DFT results

BaMnCl5 (Cc) was studied in r²SCAN+U+rVV10 shifted to the HSE06 gap, where its zero-frequency electronic refractive index equals 1.98, its electronic dielectric constant equals 3.93, its optical constant n at 589 nm equals 2.12, its long-wavelength Δn equals 0.236, its Δn(589 nm) equals 0.364 and its E_onset (direct absorption, α = 1/μm) equals 2.48 eV. Within r²SCAN+rVV10 shifted to the HSE06 gap, ordered Cs0.5Na0.5BBr4 (P-3) is found to have a zero-frequency electronic refractive index of 1.80, an electronic dielectric constant of 3.25, an optical constant n at 589 nm of 1.83, a long-wavelength Δn of 0.013, a Δn(589 nm) of 0.014 and an Abbe number Vd of 38. Within r²SCAN+rVV10 shifted to the HSE06 gap, C22H30N4O2 (P-1) is found to have a zero-frequency electronic refractive index of 1.99, an electronic dielectric constant of 3.96, an optical constant n at 589 nm of 2.47, a long-wavelength Δn of 0.978, a Δn(589 nm) of 1.974 and an E_onset (direct absorption, α = 1/μm) of 2.45 eV. AgBiS2 (R-3m) was studied in r²SCAN+rVV10 shifted to the HSE06 gap, where its zero-frequency electronic refractive index equals 2.85, its electronic dielectric constant equals 8.10, its optical constant n at 589 nm equals 3.21, its long-wavelength Δn equals 0.044, its Δn(589 nm) equals 0.049 and its E_onset (direct absorption, α = 1/μm) equals 2.68 eV. C9H8ClCoN3O3 (Cc) was studied in r²SCAN+rVV10 shifted to the HSE06 gap, where its zero-frequency electronic refractive index equals 1.73, its electronic dielectric constant equals 3.00, its optical constant n at 589 nm equals 1.77, its long-wavelength Δn equals 0.330, its Δn(589 nm) equals 0.373 and its Abbe number Vd equals 23. Within r²SCAN+rVV10 shifted to the HSE06 gap, Sr3SnN (C2/m) is found to have a zero-frequency electronic refractive index of 3.65, an electronic dielectric constant of 13.3, an optical constant n at 589 nm of 3.21, a long-wavelength Δn of 0.541, a Δn(589 nm) of 1.785 and an E_onset (direct absorption, α = 1/μm) of 0.76 eV. Within r²SCAN shifted to the HSE06 gap, Li3CmS3 (R-3) is found to have a zero-frequency electronic refractive index of 2.14, an electronic dielectric constant of 4.58, an optical constant n at 589 nm of 2.22, a long-wavelength Δn of 0.015, a Δn(589 nm) of 0.016 and an Abbe number Vd of 19. LiS2 (P2_1/c) was studied in r²SCAN shifted to the HSE06 gap, where its zero-frequency electronic refractive index equals 2.29, its electronic dielectric constant equals 5.25, its optical constant n at 589 nm equals 2.43, its long-wavelength Δn equals 0.312, its Δn(589 nm) equals 0.373 and its E_onset (direct absorption, α = 1/μm) equals 2.98 eV. BaCrSe2F (P2_1/m) was studied in r²SCAN shifted to the HSE06 gap, where its zero-frequency electronic refractive index equals 2.51, its electronic dielectric constant equals 6.28, its optical constant n at 589 nm equals 2.97, its long-wavelength Δn equals 0.513, its Δn(589 nm) equals 1.043 and its E_onset (direct absorption, α = 1/μm) equals 2.21 eV. Li2CaNpCl8 (P-1) was studied in r²SCAN+rVV10 shifted to the HSE06 gap, where its zero-frequency electronic refractive index equals 1.70, its electronic dielectric constant equals 2.90, its optical constant n at 589 nm equals 1.73, its long-wavelength Δn equals 0.054, its Δn(589 nm) equals 0.060 and its Abbe number Vd equals 37. MoSe4Br (P-1) was studied in r²SCAN+rVV10 shifted to the HSE06 gap, where its zero-frequency electronic refractive index equals 3.07, its electronic dielectric constant equals 9.41, its optical constant n at 589 nm equals 3.71, its long-wavelength Δn equals 0.564, its Δn(589 nm) equals 1.033 and its E_onset (direct absorption, α = 1/μm) equals 2.09 eV. Within r²SCAN shifted to the HSE06 gap, Bi2ScGaO6 (P2_1/c) is found to have a zero-frequency electronic refractive index of 2.41, an electronic dielectric constant of 5.80, an optical constant n at 589 nm of 2.50, a long-wavelength Δn of 0.044, a Δn(589 nm) of 0.049 and an Abbe number Vd of 20. Ca3Pb(CO3)4 (R32) was studied in r²SCAN shifted to the HSE06 gap with spin–orbit coupling, where its zero-frequency electronic refractive index equals 1.71, its electronic dielectric constant equals 2.93, its optical constant n at 589 nm equals 1.74, its long-wavelength Δn equals 0.170, its Δn(589 nm) equals 0.181 and its Abbe number Vd equals 39. Within r²SCAN shifted to the HSE06 gap, Na2Cu2(P2O7)F2 (C2/c) is found to have a zero-frequency electronic refractive index of 1.61, an electronic dielectric constant of 2.58, an optical constant n at 589 nm of 1.62, a long-wavelength Δn of 0.030, a Δn(589 nm) of 0.035 and an Abbe number Vd of 41. Within r²SCAN shifted to the HSE06 gap, SrZn2As2 (P-3m1) is found to have a zero-frequency electronic refractive index of 3.17, an electronic dielectric constant of 10.0, an optical constant n at 589 nm of 3.81, a long-wavelength Δn of 0.083, a Δn(589 nm) of 0.182 and an E_onset (direct absorption, α = 1/μm) of 1.75 eV. Ba2PdIrO6 (I4/m) was studied in r²SCAN shifted to the HSE06 gap, where its zero-frequency electronic refractive index equals 3.21, its electronic dielectric constant equals 10.3, its optical constant n at 589 nm equals 4.26, its long-wavelength Δn equals 0.986, its Δn(589 nm) equals 2.536 and its E_onset (direct absorption, α = 1/μm) equals 1.54 eV. Within r²SCAN+rVV10 shifted to the HSE06 gap, Ca3As4 (Fdd2) is found to have a zero-frequency electronic refractive index of 3.43, an electronic dielectric constant of 11.8, an optical constant n at 589 nm of 3.89, a long-wavelength Δn of 0.587, a Δn(589 nm) of 1.325 and an E_onset (direct absorption, α = 1/μm) of 1.40 eV. Within r²SCAN shifted to the HSE06 gap, Na2NbOF5 (Cm) is found to have a zero-frequency electronic refractive index of 1.55, an electronic dielectric constant of 2.39, an optical constant n at 589 nm of 1.56, a long-wavelength Δn of 0.159, a Δn(589 nm) of 0.171 and an Abbe number Vd of 50. Within r²SCAN+rVV10 shifted to the HSE06 gap, SrYAgTe3 (P2_1/m) is found to have a zero-frequency electronic refractive index of 2.78, an electronic dielectric constant of 7.74, an optical constant n at 589 nm of 3.16, a long-wavelength Δn of 0.045, a Δn(589 nm) of 0.078 and an E_onset (direct absorption, α = 1/μm) of 1.84 eV. Within r²SCAN+rVV10 shifted to the HSE06 gap, NaTlAg2Cl6 (R3) is found to have a zero-frequency electronic refractive index of 1.97, an electronic dielectric constant of 3.90, an optical constant n at 589 nm of 2.11, a long-wavelength Δn of 0.030, a Δn(589 nm) of 0.054 and an E_onset (direct absorption, α = 1/μm) of 2.41 eV. CsMo3I3Cl4 (P-31c) was studied in r²SCAN+U+rVV10 shifted to the HSE06 gap, where its zero-frequency electronic refractive index equals 2.24, its electronic dielectric constant equals 5.00, its optical constant n at 589 nm equals 2.38, its long-wavelength Δn equals 0.026, its Δn(589 nm) equals 0.032 and its Abbe number Vd equals 11. TlGa2PaCl8 (P2/m) was studied in r²SCAN+rVV10 shifted to the HSE06 gap, where its zero-frequency electronic refractive index equals 1.95, its electronic dielectric constant equals 3.79, its optical constant n at 589 nm equals 2.06, its long-wavelength Δn equals 0.108, its Δn(589 nm) equals 0.152 and its E_onset (direct absorption, α = 1/μm) equals 2.47 eV. Within r²SCAN shifted to the HSE06 gap, Li5AsS4Br2 (Amm2) is found to have a zero-frequency electronic refractive index of 2.02, an electronic dielectric constant of 4.06, an optical constant n at 589 nm of 2.09, a long-wavelength Δn of 0.051, a Δn(589 nm) of 0.065 and an Abbe number Vd of 19. CsLaTeS (R3m) was studied in r²SCAN+rVV10 shifted to the HSE06 gap, where its zero-frequency electronic refractive index equals 2.31, its electronic dielectric constant equals 5.33, its optical constant n at 589 nm equals 2.51, its long-wavelength Δn equals 0.089, its Δn(589 nm) equals 0.160 and its E_onset (direct absorption, α = 1/μm) equals 2.78 eV. Within r²SCAN+rVV10 shifted to the HSE06 gap, Ag3InHfTe4 (P-43m) is found to have a zero-frequency electronic refractive index of 2.81, an electronic dielectric constant of 7.88, an optical constant n at 589 nm of 3.36, an E_onset (direct absorption, α = 1/μm) of 2.10 eV, a calculated optical absorption onset relative to Eg of 0.03 eV and an E_onset (direct absorption, α = 10/μm) of 2.62 eV. Within r²SCAN+rVV10 shifted to the HSE06 gap, Sn2O3 (C2/m) is found to have a zero-frequency electronic refractive index of 2.28, an electronic dielectric constant of 5.22, an optical constant n at 589 nm of 2.55, a long-wavelength Δn of 0.469, a Δn(589 nm) of 0.814 and an E_onset (direct absorption, α = 1/μm) of 2.62 eV. Within r²SCAN+U shifted to the HSE06 gap, HoYCr2O8 (F222) is found to have a zero-frequency electronic refractive index of 2.16, an electronic dielectric constant of 4.65, an optical constant n at 589 nm of 2.52, a long-wavelength Δn of 0.172, a Δn(589 nm) of 0.132 and an E_onset (direct absorption, α = 1/μm) of 2.31 eV. SrCuN (Pnma) was studied in r²SCAN shifted to the HSE06 gap, where its zero-frequency electronic refractive index equals 2.75, its electronic dielectric constant equals 7.57, its optical constant n at 589 nm equals 3.30, its long-wavelength Δn equals 0.186, its Δn(589 nm) equals 0.882 and its E_onset (direct absorption, α = 1/μm) equals 1.24 eV. Within r²SCAN+U shifted to the HSE06 gap, Yb2Ti(BO3)2 (C2/m) is found to have a zero-frequency electronic refractive index of 2.21, an electronic dielectric constant of 4.87, an optical constant n at 589 nm of 2.78, a long-wavelength Δn of 0.195, a Δn(589 nm) of 0.355 and an E_onset (direct absorption, α = 1/μm) of 2.01 eV. Within r²SCAN shifted to the HSE06 gap, Rb2NaReO4 (I-4) is found to have a zero-frequency electronic refractive index of 1.85, an electronic dielectric constant of 3.41, an optical constant n at 589 nm of 1.90, a long-wavelength Δn of 0.081, a Δn(589 nm) of 0.080 and an Abbe number Vd of 17. RbK2LaCl6 (R3) was studied in r²SCAN+rVV10 shifted to the HSE06 gap, where its zero-frequency electronic refractive index equals 1.56, its electronic dielectric constant equals 2.43, its optical constant n at 589 nm equals 1.57, its long-wavelength Δn equals 0.005, its Δn(589 nm) equals 0.006 and its Abbe number Vd equals 49. Ca2MgBiSb (Cmc2_1) was studied in r²SCAN shifted to the HSE06 gap with spin–orbit coupling, where its zero-frequency electronic refractive index equals 3.25, its electronic dielectric constant equals 10.5, its optical constant n at 589 nm equals 4.18, its long-wavelength Δn equals 0.104, its Δn(589 nm) equals 0.330 and its E_onset (direct absorption, α = 1/μm) equals 1.34 eV.